[HSE06] rhombohedral Be2Zn5Se2Te5 (space group R3m): computed minimum direct band gap = 1.957 eV